Calculated properties

r2SCAN run on amorphous InGaZnO4, Ga atom (bonded to 4 O at 1.80 to 1.88 Å) (the highest in coupling of 3 such), defect-free, quenched sample 3 (remark: such values missed their lab check; a learned potential made the glass) finished: ⁷¹Ga NMR quadrupolar coupling parameter C_Q = 20.8 MHz, quadrupolar asymmetry parameter η_Q = 0.42
LAK on r²SCAN geometries run on Ga2O3 with an amorphous structure, Ga atom (bonded to 4 O; 3.67 Å from the defect) at interstitial H (charge +1; as a hydroxyl; nearest metals Ga at 2.4 Å, Ga at 2.5 Å, Ga at 2.7 Å, Ga at 3.1 Å and Ga at 3.3 Å) (remark: such values missed their lab check; a learned potential made the glass; includes a lasting rearrangement of the glass; the sign means little, as η is near 1) finished: ⁷¹Ga NMR quadrupolar coupling parameter C_Q = 22.7 MHz
LAK on r²SCAN geometries run on amorphous oxide with a metal composition of In:Ga:Zn = 1:3:2, Ga atom (bonded to 4 O at 1.83 to 1.86 Å), defect-free, quenched sample 5 (remark: such values missed their lab check; a learned potential made the glass) finished: ⁷¹Ga NMR quadrupolar coupling parameter C_Q = -10.7 MHz
HSE06 on r²SCAN geometries run on amorphous oxide with a metal composition of In:Ga:Zn = 1:2:1, Ga atom (bonded to 4 O; 3.92 Å from the defect) at interstitial H (charge -1; as a hydroxyl; nearest metals Ga at 2.3 Å, In at 2.4 Å, Ga at 2.6 Å, Zn at 2.6 Å and In at 2.6 Å) (remark: such values missed their lab check; a learned potential made the glass; metals trap two of the electrons, and in HSE06 such forms are almost never as stable as charge +1; includes a lasting rearrangement of the glass) finished: ⁷¹Ga NMR quadrupolar coupling parameter C_Q = -20.0 MHz
r2SCAN run on amorphous In-Ga oxide (In:Ga = 1:1), Ga atom (bonded to 5 O at 1.83 to 1.98 Å), defect-free, quenched sample 2 (remark: such values missed their lab check; a learned potential made the glass) finished: ⁷¹Ga NMR quadrupolar coupling parameter C_Q = 21.1 MHz, quadrupolar asymmetry parameter η_Q = 0.89
r2SCAN run on amorphous ternary oxide containing gallium and zinc in a mole ratio of 1 to 1, Ga atom (bonded to 4 O; 3.56 Å from the defect) at interstitial H (charge -1; as H on metal; nearest metals Ga at 1.6 Å, Ga at 2.2 Å, Ga at 3.0 Å, Zn at 3.1 Å and Zn at 3.3 Å) (remark: such values missed their lab check; a learned potential made the glass; usually not the lowest form at this charge) finished: ⁷¹Ga NMR quadrupolar coupling parameter C_Q = 12.6 MHz, quadrupolar asymmetry parameter η_Q = 0.27